RPBE//r2SCAN+rVV10 predicts that the etch step (*O)3SiF + H2O(g) + H2O(g) → (*O)2SiF(OH) + *OH + H2O(g) (H2O breaking the Si-O back bond, with a second H2O as the proton's relay) on single-silanol-terminated (101) surface of α-cristobalite SiO2 with a hydroxyl density of 4.9 nm⁻² (1.63 nm² cell) (remark: r2SCAN+rVV10 missed its lab check on barriers; a better way to the gas may need less) has an effective activation energy E_a,eff (largest rise from any state to any subsequent state, desorption included) of 1.72 eV. optB88-vdW//r2SCAN+rVV10 predicts that the reaction CHO2* → CHO* + O* at a full inhibitor layer of HCOOH (bound by HCOOH → CHO2* + ½ H2; 7.4 per nm²) on W(110) (clean surface) (1.48 nm² cell) (remark: r2SCAN+rVV10 missed its lab check on layers' densities and losses; the products may lie far above their lowest places) has a ΔE_rxn (adsorbed products) of 1.60 eV. r2SCAN gives a Pt interstitial defect (Pt_{i}) in rhombohedral lanthanum aluminate (remark: the spin is unsure; a lower state may be missing) an unpaired-spin count for q = +3 of 1, an unpaired-spin count for q = +2 of 0.0, an unpaired-spin count for q = 0 of 0.0 and a μ_Pt in the PAW sphere at defect charge state q = +3 of 0.16 Bohr magnetons. transition-state theory on HSE06-D3(BJ)//r2SCAN+rVV10 predicts that the reaction O-Hf(NEtMe)3* + H2O → O-Hf(NEtMe)2(OH)* + HNEtMe (co-reactant's ligand exchange; following O-H* + Hf(NEtMe)4 → O-Hf(NEtMe)3* + HNEtMe; the grafted Hf is bonded to one O and two OH of the surface) on hydroxyl-covered α-Al2O3(0001) surface bearing 15.3 bridging OH groups nm⁻² (1.37 nm² cell) (remark: r2SCAN+rVV10 missed its lab check on barriers) has a lg(k/s⁻¹), adsorbed state → TS, at 300 °C of 6.0 and a lg(k/s⁻¹), adsorbed state → TS, at 400 °C of 7.0. r2SCAN gives an O atom (bonded to 3 In; 3.48 Å from the defect) at interstitial H (charge -1; as a hydroxyl; nearest metals Zn at 2.5 Å, Zn at 2.6 Å, In at 2.6 Å, In at 2.8 Å and Ga at 2.8 Å) in amorphous In-Ga-Zn-O (In:Ga:Zn = 2:1:1) (remark: not checked against measurements; a learned potential made the glass; metals trap two of the electrons, and in HSE06 such forms are almost never as stable as charge +1; includes a lasting rearrangement of the glass; without the cell's charged background, about 0.2 eV higher per unit of positive charge; with the core hole its sign may differ) an initial-state oxygen 1s core-electron binding energy minus its mean value in the film without defects of 0.03 eV and a change in the atom's initial-state O 1s binding energy on introducing the defect of 0.18 eV. optB88-vdW//rev-vdW-DF2 gives the reaction 23/2 NiAl(s) + Ni(iPr-dad)2(g) → 5/2 Ni5Al3(s) + 4 AlN(s) + 8 C(s) + 8 CH4(g) (iPr-dad: 1,4-diisopropyl-1,4-diazabutadiene) (remark: this method missed its lab check, putting depositions too far uphill) an E_elec(products) − E_elec(reactants) of -14.22 eV, a Δ_rG at 200 °C, p_i = 1 bar for every gas of -18.79 eV, a Δ_rG at 300 °C, p_i = 1 bar for every gas of -19.60 eV and a Δ_rG at 400 °C, p_i = 1 bar for every gas of -20.38 eV. r2SCAN+SOC + Boltzmann transport with a constant mean free path gives BaPd2Sb2 (P4/nmm) (r2SCAN structure) (remark: the same calculation in r2SCAN missed its lab check; so anisotropic that a polycrystal's value can lie far from the mean) a 295 K Hall concentration (unsigned, from the mean Hall coefficient) of 4.50 ×10²² cm⁻³ and a carrier Hall mobility normalised to a mean free path of 1 nm at 295 K of 0.719 cm2/V·s. r2SCAN+rVV10 predicts that a free-standing (101) film of 2 cation layers cut from tetragonal (P42/nmc) Hf0.5Zr0.5O2 (indexed on a 3.6 × 3.6 × 5.2 Å cell, Hf and Zr in alternate planes, in-plane lattice relaxed, with areas as cut, bare) (remark: this method missed its lab check; the film left that phase as it relaxed, and what it became depends on the search) has an expansion (+) or contraction (−) of the 1–2 cation layer spacing relative to bulk (numbering starts at the outermost layer, both faces averaged) of 3.8 %.